Ni vacancy on Ni/Si-terminated δ-Ni2Si(001), unreconstructed, termination with the lowest surface energy; RPBE (remark: the same calculation in r2SCAN missed its lab check on pure metals' adatoms; a lower form of the defect may exist; this ideal face wouldn't be stable in equilibrium); migration barrier (along [010]): 0.64 eV; activation energy of diffusion, formation plus migration (along [010], stoichiometric crystal at 300 °C): 1.06 eV
GaN/SiO2 heterostructure formed on the polar surfaces of GaN, Ga atom (bonded to 4 N at 1.94 to 1.97 Å; 4.9 Å from the defect's centre; 5.9 Å into the GaN from the interface at the Ga face (0001) of GaN) at interstitial H (charge -1; 5.2 Å into the GaN from the interface at the Ga face (0001) of GaN) in a stack; HSE06 ΔSCF (remark: atoms' shifts narrowly missed their lab check; one small model of the interface); core-level Ga 2p binding-energy shift (relative to the mean line inside the GaN without the defect): -0.32 eV
Ti(NMe2)4 adsorbed on bare NiSi(010), in the setting Pnma, whose b is the shortest axis, 0.44 intact molecules per nm²; vdW-DF2 (remark: the thin slab distorts; the surface is metastable, as it has a lower form); shortest bond from adsorbate N to surface Si: 1.96 Å
OH-covered anatase TiO2(001) with 4.7 nm⁻² on-top OH, after one-for-one Cl-for-OH exchange of 1.6 OH nm⁻², reaction OH(surface) + 1/2 Cl2(g) → Cl(surface) + 1/2 O2(g) + 1/2 H2(g), 1.28 nm² surface cell; RPBE//r²SCAN+rVV10 (remark: not checked against measurements); mean reaction energy (from zero up to this coverage): 1.37 eV
bare platinum(111), reaction HfCp2Cl2 → Hf(C5H5)Cl2* + C5H5* (HfCp2Cl2 = dichlorobis(cyclopentadienyl)hafnium), 1.07 nm² supercell; rev-vdW-DF2//r²SCAN+rVV10 (remark: r2SCAN+rVV10 missed its lab check on barriers; its electronic state is in doubt; the saddle covers only part of the step; the saddle may be that of another motion); transition-state energy (relative to the separated reactants): -0.87 eV
gaseous B(NCO)3⁺, doublet, cation of: tris(isocyanato)borane; ωB97X-D3(BJ); zero-point energy: 1.214 eV
gas-phase reaction ZnMe(NHiPr) → ZnMe + NHiPr; ωB97M(2)//PBE0-D3(BJ) (remark: not checked against measurements); bond dissociation enthalpy at 298 K: 337.1 kJ/mol
gaseous GeCl2(OH)2, name: dichlorodihydroxygermane; B2GP-PLYP-D3(BJ)//ωB97X-D3(BJ) (remark: not checked against measurements); vertical ionization energy: 11.86 eV; adiabatic ionization energy: 11.13 eV; adiabatic electron affinity: 1.29 eV; anion vertical detachment energy: 3.37 eV
Ruddlesden-Popper-type Ba2SnO4, I4/mmm, zero stress, ideal RP cell axes, a ≤ b; PBEsol on r²SCAN+rVV10 geometries (remark: not checked against measurements); mean Born effective charge of O along a: -2.41 e; mean Born effective charge of O along b: -2.41 e; mean Born effective charge of O along c: -2.37 e
La3Ni4Si4 (Immm), r2SCAN-relaxed structure, a < b < c; r²SCAN with spin–orbit coupling + Boltzmann transport with a constant mean free path (remark: not checked against measurements); transverse orbital magnetoresistance Δρ/ρ (averaged over three axes, with field times mean free path at 100 T nm): 2.6 %; transverse orbital magnetoresistance Δρ/ρ (averaged over three axes, with field times mean free path at 1000 T nm): 64 %; longitudinal orbital magnetoresistance Δρ/ρ (averaged over three axes, with field times mean free path at 100 T nm): 0.79 %; longitudinal orbital magnetoresistance Δρ/ρ (averaged over three axes, with field times mean free path at 1000 T nm): 14 %
amorphous InGaZnO_x (In/Ga/Zn molar ratio 4/2/3), In atom (bonded to 5 O; 3.06 Å from the defect) at an O vacancy (charge 0; the missing O was bonded to 3 In and 1 Zn; nearest metals In at 1.8 Å, Zn at 1.8 Å, In at 2.5 Å, In at 3.1 Å and Zn at 3.6 Å); r²SCAN (remark: such values missed their lab check, which had only other elements; a learned potential made the glass; the sign means little, as η is near 1); quadrupole coupling C_Q of ¹¹⁵In: 241 MHz; field-gradient asymmetry η: 0.91
BNi4Y (P6/mmm); RPBE + Boltzmann transport (remark: the same calculation in r2SCAN missed its lab check); phonon-limited resistivity at 673 K (along a): 73.2 μΩ cm; phonon-limited resistivity at 673 K (along c): 25.8 μΩ cm; phonon-limited resistivity at 673 K (averaged over directions): 45.4 μΩ cm
Ne + Ag system (two neutral atoms in free space), head-on approach along the lowest potential curve found, at the stated c.m. energy; scalar-relativistic CCSD(T) (remark: not checked against measurements); distance of closest approach (at 1000 eV): 0.4887 Å; distance of closest approach (at 3000 eV): 0.3205 Å
16-cation-layer free-standing (210) slab of NaCl-type MgO (Fm-3m), 2×1 lateral supercell (A = 39 Å²), top and bottom surfaces each carrying 4 H2O; r²SCAN+rVV10 (remark: not checked against measurements); change from the bulk in the spacing between cation layers 7 and 8 (counted from the surface, mean of both faces): -0.3 %; change from the bulk in the spacing between cation layers 8 and 9 (counted from the surface, mean of both faces): 0.2 %
monoclinic (P21/c) ZrO2, clamped to the polar phase's (011) plane at +3% biaxial strain, in its own lowest orientation; HSE06 on r²SCAN+rVV10 geometries (remark: not checked against measurements); calculated band gap: 5.42 eV
a-Al2O3 (7.2 OH/nm²), MoO2Cl2 adsorbed on a full inhibitor layer of CF3COOH (bound by CF3COOH + OH* → C2O2F3* + H2O; 3.6 per nm²), 1.11 nm² supercell; optB88-vdW//r²SCAN+rVV10 (remark: not checked against measurements; one patch of a glass that a learned potential made; the slab has a lower form); molecular adsorption energy (negative if bound): -0.81 eV
Ti at the Σ11 (113)[1-10] symmetric tilt grain boundary in bcc Mo, replacing molybdenum 3.1 Å from the grain-boundary plane, one solute atom for every 0.99 nm²; r²SCAN (remark: this method missed its lab check); segregation energy from a substitutional site in bulk Mo (negative if bound): 0.13 eV
V_O with added N near the a-Al2O3/a-In3GaZn2O8 interface, within non-crystalline Al2O3, 0.4 Å from interface no. 2; HSE06 (remark: one site in one model; this method missed its lab check); isotropic N-14 hyperfine coupling of the atom with the most spin (charge state 0): 24.9 MHz
Sc_Al–Sc_Al pair at the 180° (10-10) domain wall in wurtzite AlN, IDB* zigzag boundary, defect charge q = 0, at (0.333, 0.667, 0) and (-0.333, 0.333, 0.5) in units of the non-polar parent's lattice vectors, sheet density of one defect per 93 Å², wall translated with a flat profile; PBEsol on r²SCAN+rVV10 geometries (remark: not checked against measurements); highest overall climb for the wall to pass the defect (easier direction): 2.982 eV; highest overall climb for the wall to pass the defect (harder direction): 2.984 eV; barrier for the same area of wall without the defect: 2.868 eV
F-43m SiGe containing 3.7×10²⁰ cm⁻³ of P_Si defects (1.56% of Si sites), ordered alloy, neutral dopants in a periodic supercell, undoped r2SCAN lattice parameters, without SOC; TASK on r²SCAN geometries (remark: not checked against measurements); Fermi level above the conduction band edge (undoped host with as many electrons in jellium): 0.148 eV
interstitial F in amorphous In-Ga oxide (In:Ga = 1:1), at a site where it rests at charge -1 as a fluoride ion, with F bonded to In at 2.17 Å, In at 2.24 Å, In at 2.33 Å, Fermi level at the conduction band minimum, against ½F2; HISS (remark: a learned potential made the glass; not checked against measurements; one site in one model); formation energy (charge -1): -3.40 eV
selenium at the Σ5 (210)[001] symmetric tilt grain boundary in fcc copper, A = 0.86 nm² per solute; r²SCAN (remark: only its sign was checked against measurements); Rice-Wang change in the work of separation per solute atom (negative if embrittling) (solute at its most stable site on either fracture surface): -1.94 eV; change in the work of separation per area (solute at its most stable site on either fracture surface): -0.36 J/m²
amorphous InGaZnO_x (In/Ga/Zn molar ratio 3/1/1), O atom (neighbours Ga at 1.86 Å (which has 4 O), Ga at 2.06 Å (4 O), In at 2.18 Å (6 O), In at 2.33 Å (6 O); 2.35 Å from the defect) at an O vacancy (charge 0; the missing O was bonded to 1 In and 2 Ga; nearest metals Ga at 1.6 Å, In at 1.7 Å, Ga at 2.4 Å, Zn at 2.6 Å and In at 3.4 Å); HSE06 on r²SCAN geometries (remark: such values missed their lab check; a learned potential made the glass); quadrupole coupling C_Q of ¹⁷O: -2.25 MHz; field-gradient asymmetry η: 0.53
interstitial C at the coincidence interface of B20 CoSi(001) with two sheets of graphene, one solute atom per 0.77 nm², matched at 4:15 surface cells, rotated by 15°, graphene strained by 0.8% and -3%; rev-vdW-DF2 (remark: the same calculation in r2SCAN missed its lab check; an idealized interface, with no sites tried inside the graphene; the interface was relaxed in a higher electronic state); Rice-Wang change in the work of separation per solute atom (negative if embrittling) (solute on the CoSi fracture surface): 0.02 eV